Q: What does transition-state theory on HSE06-D3(BJ)//r²SCAN+rVV10 (no better than guessing on published processes) give for the initial uptake of MoCl5 after the inhibitor butylphosphonic acid (100 Pa; a full layer wherever it stays) on native copper oxide, modeled as Cu$_{2}$O(100) with 5.6 bridging OH groups per nm², versus amorphous SiO$_{2}$ with 4.1 OH groups per nm² (precursor supplied at 10 Pa) (remark: r2SCAN+rVV10 missed its lab check on sticking probabilities; first steps on ideal surfaces, not a film's selectivity; one patch of a glass that a learned potential made; the slab has a lower form; this approach missed its lab check on selectivity; uptake on SiO2 is rough; uptake on oxidised Cu may be too low)?
A: The log10 of the uptake rate on oxidised Cu over that on SiO2 (250 °C) is -40.8, the log10 of the uptake rate on oxidised Cu over that on SiO2 (400 °C) is -31.5 and the log10 of the uptake rate on oxidised Cu over that on SiO2 (550 °C) is -25.6.